Calculated properties

[r²SCAN+D3(BJ)] Cd2In3GaS8 (C2): hole effective mass (harmonic mean over directions) = 0.561 mₑ
[rev-vdW-DF2] MgPbO2 (P4mm), atomically thin sheet, 4-layer slab (remark: doubtful): hole effective mass (harmonic mean over directions) = 1.714 mₑ
[r²SCAN] LiIO3 (P63) (remark: doubtful): hole effective mass (harmonic mean over directions) = 4.383 mₑ
[GGA-PBEsol] MgZnSn2O6 (R3): hole effective mass (harmonic mean over directions) = 2.014 mₑ